Task: estimate the r²SCAN result for TaFe₅ in Cmmm, no. 65.
Answer: ε_2 at 0.5 eV excluding the intraband (Drude) term 45, ε_2 at 0.75 eV excluding the intraband (Drude) term 30, ε_2 at 1 eV excluding the intraband (Drude) term 33, ε_2 at 1.25 eV excluding the intraband (Drude) term 33, ε_2 at 1.5 eV excluding the intraband (Drude) term 30 and ε_2 at 2 eV excluding the intraband (Drude) term 26

Q: What does r²SCAN give for Ti₂V₅Mo₄ in C2/m, no. 12?
A: The ε_2 at 3 eV excluding the intraband (Drude) term is 21 and the ε_2 at 5 eV excluding the intraband (Drude) term is 13.

Task: estimate the r2SCAN+rVV10 result for Sr₂RhCu in R3m, no. 160.
Answer: ε_2 at 3 eV excluding the intraband (Drude) term 6.6 and ε_2 at 5 eV excluding the intraband (Drude) term 2.6

Task: estimate the r²SCAN result for YbBeH₄ in C2/c, no. 15.
Answer: ε_2 at 3 eV excluding the intraband (Drude) term 2.0 and ε_2 at 5 eV excluding the intraband (Drude) term 2.7